formula	space group	theory	remark	result
antiperovskite Sr₃SnO	-	MACE-MPA-0 (machine-learned potential)	-	volume per atom 27.5 Å3/atom
BaSnHf₂O₆	No. 25	SevenNet-0 (machine-learned potential)	without LO-TO splitting	top zone-centre optical mode 653 cm^-1